First-principles data

DFT (r2SCAN) gives Ta6RhSb (P-4m2, #115) a cell volume per atom of 18 A^3/atom.